First-principles data

* clean RuAl(110), surface Ru atom (bonded to 6 Al and 4 Ru, and to Cl of the adsorbate; 0.1 Å above the adsorbate-free surface's top heavy atom; one of 2 alike) beside intact adsorbed SiMeCl3, coverage 1.00 per nm²: RPBE ΔSCF on r2SCAN+rVV10 geometries (remark: its lab check passed, but had no case like this; its calibration, in a metal, may not carry over; at best metastable, as a reacted form is lower) core-level Ru 3d5/2 binding energy (from the Fermi level, calibrated to one measured line) 278.69 eV